Computed values

Within derived from perturbation theory for the dielectric response (r2SCAN), NbOI2 (P-1) is found to have a largest principal Born charge of Nb of 8.64 e and a largest principal refractive index of 2.97.